Compound	Space group	Case	Theory	Remark	⁷⁵As A-tensor principal value closest to zero [MHz]	Intermediate-magnitude principal value of the ⁷⁵As hyperfine tensor [MHz]	Principal HFCC A(⁷⁵As), greatest in magnitude [MHz]
zinc-blende gallium monoarsenide	F-43m	Ga-on-As antisite, charge +1, spin 3/2, about Td symmetry, nucleus: As with 4 Ga at 2.45 to 2.46 Å, 6.94 Å from the atom with the most spin, mean of 12 alike	HSE	the ground state is unsure; the isotropic part lacks core polarization; in a test radical the isotropic part was over 25% off the all-electron value	0.55	-0.99	-1.25